First-principles data

B3LYP-D4/C-PCM with 12 explicit outer waters gives aqueous [Ge(C2H4NO2)2(OH)2] (octahedral, singlet, ligand bound by 2 amine N and 2 carboxyl O; ligand, in any protonation state: glycinate) a mean bond length from Ge to the ligand's carboxyl O of 1.971 Å, a mean bond length from Ge to the ligand's amine N of 2.021 Å, a mean bond length from Ge to hydroxide of 1.843 Å, a number of hydrogen bonds donated to the outer waters of 5 and a number of hydrogen bonds accepted from the outer waters of 6.
r2SCAN predicts that ZrO2 + 6.25 at.% Ge (cation basis), orthorhombic Pbca, antipolar (εxx = εyy = +3% referred to the polar phase's (111) plane, this phase's own lowest-energy orientation, one SQS realization, Zr30Ge2O64) (remark: not checked against measurements) has an energy relative to the monoclinic film of 94.4 meV per formula unit.
B2GP-PLYP-D3(BJ)//ωB97X-D3(BJ) gives cleavage of the WFCl–Cl bond in gas-phase WFCl2 (remark: not checked against measurements; includes a large, rough spin-orbit shift; a ground state's spin is unsure) a bond dissociation energy at 0 K of 4.19 eV.
RPBE on rescaled r2SCAN geometries gives an unsupported (001) film with a thickness of 2.28 nm, made of tantalum monophosphide (TaP) (space group #109) (asymmetric slab of 16 atomic layers, Ta-terminated top surface) (remark: this method missed its lab check on elements' work functions) a work function (mean of the top and bottom faces) of 4.59 eV.
ωB97M-V//ωB97X-D3(BJ) gives the gas-phase ion-pair formation e⁻ + TiCl(OEt) → Ti(OEt)⁺ + Cl⁻ + e⁻ (remark: not checked against measurements) a thermochemical threshold energy at 0 K of 7.68 eV.
r2SCAN+rVV10 predicts that one Mg atom on free-standing graphene with a divacancy (where it lands) has a Bader charge of Mg of 1.30 e, a Hirshfeld moment of Mg of 0.31 μB, a net spin moment of 0 μB and a shortest Mg-C distance of 2.33 Å.
scalar-relativistic r2SCAN predicts that a two-atom system of uncharged Mg and Te in free space (spin treatment: unrestricted, state: lowest found) (remark: the basis may hold a barely bound electron too tightly) has a net number of unpaired spins (0.4 Å apart) of 2.
scalar-relativistic ωB97M-V gives a two-atom system of uncharged Cr and Fe in free space (lowest-energy state found, zero impact parameter, as a function of c.m. collision energy) (remark: not checked against measurements) a distance of closest approach (at 1000 eV) of 0.510 Å and a distance of closest approach (at 3000 eV) of 0.3499 Å.
HSE06 gives S on O's site in monoclinic HfO2 (space group P21/c) (on the O site with 3 Hf neighbours at a mean 2.08 Å, net spin 0 μB at charge +8 and 1 μB at charge +7) (remark: it has rearranged away from the named sites; the same atoms are lower as another defect; one charge is never the lowest (negative U); an unsure charge correction; the carrier changes its orbital on the way; one vibration describes it poorly; such barriers missed their lab check, and real ones can be far lower) a Marcus capture barrier (electron capture at charge +8) of 0.21 eV.
harmonic transition-state theory on RPBE//rev-vdW-DF2 predicts that the reaction of adsorbed N(CH3)2 with adsorbed NH3 to form adsorbed HN(CH3)2 and NH2 on Mo(111) has a log10 of the forward rate constant in s⁻¹ (200 °C, per site at unit coverages) of 7.9, a log10 of the forward rate constant in s⁻¹ (300 °C, per site at unit coverages) of 8.7, a log10 of the forward rate constant in s⁻¹ (400 °C, per site at unit coverages) of 9.2 and a log10 of the backward rate constant in s⁻¹ (300 °C, per site at unit coverages) of 6.8.
r2SCAN+rVV10 gives the reaction SiH2Cl2(g) → SiH2Cl* + Cl* (dissociative adsorption) at neighbouring atoms of two dimers in one row (bare Ge and bare Ge) on otherwise hydrogen-covered silicon (001)-(2×1) surface (cell cross-section 2.36 nm² parallel to the surface) (remark: this method missed its lab check on barriers; a barrierless path may exist) an activation barrier (from the adsorbed state) of 0.20 eV, a transition-state energy (relative to the separated reactants) of -0.21 eV, a reverse barrier of 1.55 eV and an overall barrier (largest rise from any state to a later one) of 0.20 eV.
ωB97M-V without VV10//ωB97X-D3(BJ) predicts that gaseous MoO2(OiPr) (name: isopropoxodioxomolybdenum) (remark: not checked against measurements) has a mean static electronic polarizability of 12.9 Å³.
ωB97M-V//ωB97X-D3(BJ) predicts that gaseous GeBrI3 (name: bromotriiodogermane) has a I 5p share of the orbital emptied by vertical ionization of 100 % and a root-mean-square radius of the orbital emptied by vertical ionization of 2.4 Å.
rev-vdW-DF2 predicts that the reaction CH3N(CH2)CH2CH(CH3)O* + O* → CH3N(CH)CH2CH(CH3)O* + OH* on the Ni(111) surface has a C-H distance in the transition state (breaking bond) of 1.51 Å, a H-O distance in the transition state (forming bond) of 1.27 Å, a magnitude of the transition state's imaginary frequency (rigid slab) of 1624 cm-1, a net Bader charge on the adsorbate in the transition state of -1.46 e and a zero-point correction to the forward barrier of -0.19 eV.
PBEsol (partly with r2SCAN force constants) + T-matrix predicts that the Ni(Si) defect in 3C-carborundum (net charge: -1, number of unpaired electrons: 3) (remark: not checked against measurements; the defect's scattering is probably a little low; a weak resonance can come from the cell's size; leaves out scattering by the defect's spin or reorientation; from a small supercell, whose images affect the defect strongly) has a resonant phonon-scattering frequency of 5.6 THz.
rev-vdW-DF2 gives an ordered monolayer of the phosphonic acid C12H24F3O3P (R-PO(OH)2 → RPO3H* + H*, R = 12,12,12-trifluorododecyl, H* on a surface anion) on bare Cu2O(111) (3.23 molecules per nm², 1 per cell) (remark: this kind of calculation missed its lab check; such tilts were far too large; a non-stoichiometric surface may be more stable; includes a rearrangement of the surface) a tilt of the tails from the surface normal of 51 degrees.